First-principles data

H2 adsorbed on Ru(0001) precovered with 9.8 CO per nm², 1.02 nm² cell by r2SCAN+rVV10//rev-vdW-DF2 (remark: the same calculation in rev-vdW-DF2 missed its lab check on clean surfaces; it may split as it lands) => change in adsorption energy from the clean surface (positive if weaker) 0.20 eV
Zn(C₂H₅)₂(ads) on C₂H₅-precovered Mo(110) with a C₂H₅ areal density of 3.6 × 10^14 cm⁻², in-plane cell area 1.12 nm² by RPBE//rev-vdW-DF2 (remark: the same calculation in rev-vdW-DF2 missed its lab check on clean surfaces; the layer rearranges into a higher form than its reference, and a lower one may exist; an adsorbed state may be short-lived; it may split as it lands) => change in adsorption energy from the clean surface (positive if weaker) 1.00 eV
Rh(CH₂CHCH₂)₃(ads) on NH-precovered Rh(111) with a NH areal density of 3.8 × 10^14 cm⁻², in-plane cell area 1.57 nm² by r2SCAN+rVV10//rev-vdW-DF2 (remark: the same calculation in rev-vdW-DF2 missed its lab check on clean surfaces; it may split as it lands; the slab's lower magnetic state isn't used; it binds differently on the clean surface) => change in adsorption energy from the clean surface (positive if weaker) 0.31 eV